DFT results

Formula	Space group	Theory	Remark	Crystal density [g cm⁻³]	measured
CsYB₄H₁₆	I4₁/a	DFT (r2SCAN)	-	1.75	-
Y7RuI12	R-3	r²SCAN+rVV10	-	5.05	-
RhPd₂Te₂	Ibam	DFT (r2SCAN)	-	9.73	-
Hf(SeO4)2	P-3m1	r²SCAN+rVV10	-	4.86	-
CdC₅ONH₅Cl₂	C2/c	r²SCAN+rVV10	elastically unstable	2.47	-
CoZrF₆ (cobalt hexafluorozirconate)	R-3m	r²SCAN+U	-	3.32	-
VZn₂O₄	P4₁22	r²SCAN+U	-	5.52	VZn2O4 (Fd-3m): density = 5200 kg/m³
In₂GeTe₄	I-42m	r²SCAN+rVV10	elastically unstable	5.40	-
In₄Au₃AgLa₂	P-4m2	DFT (r2SCAN)	-	9.86	-
YbSeO₃Cl	Pnma	DFT (r2SCAN)	-	5.18	-
Ba₃GeSe₄	Pmn2₁	r²SCAN+rVV10	-	4.86	-
LuTaO4	P21/c	DFT (r2SCAN)	elastically unstable	9.60	LuTaO4 (phase not stated): density = 9.75 g/cm³
Sn₃Pt₄YSr₂	P-4m2	DFT (r2SCAN)	-	9.71	-
GaPd₃Sr₂Ge₄	P-4m2	DFT (r2SCAN)	-	7.11	-
TbPt2Si2	I4/mmm	DFT (r2SCAN)	elastically unstable	11.7	-
Mn₃SbO₈	P6₃mc	r²SCAN+U	-	5.14	-
BiGa₅In₅	P-6m2	DFT (r2SCAN)	-	7.08	-
SnInAu₄Mg₂	R-3m	DFT (r2SCAN)	elastically unstable	11.7	-
Ce₃B₂N₄	Immm	DFT (r2SCAN)	-	7.10	density = 6.86 g/cm³ (orthorhombic, single crystal, calculated from X-ray cell)
FeYSi	P4/nmm	DFT (r2SCAN)	-	5.20	-
Ga₃IrLa₄	Pmm2	DFT (r2SCAN)	-	7.40	-
C₁₂H₁₂NaO₁₂Yb	C222₁	r²SCAN+rVV10	-	2.41	-
VZrAgO₅	C2/c	DFT (r2SCAN)	-	4.75	-
Ir₂Y₃	I4/mcm	DFT (r2SCAN)	-	9.54	-
SnPt₄Ba₂Ge₃	P-4m2	DFT (r2SCAN)	-	10.7	-
Bi₄SnIn₆	P-6m2	r²SCAN+rVV10	-	8.46	-
InTi₂ScC	P4/mmm	DFT (r2SCAN)	-	5.46	-
PbBiO₅N	Cm	r²SCAN+rVV10	-	7.41	-
WSn₂F₈	C2/m	r²SCAN+U+rVV10	-	5.26	-
La2GeWO8	I-4	DFT (r2SCAN)	elastically unstable	6.70	-
RhMgBa₂	R3m	r²SCAN+rVV10	-	4.37	-
GaCoZr₄	P4/mcc	DFT (r2SCAN)	elastically unstable	7.02	-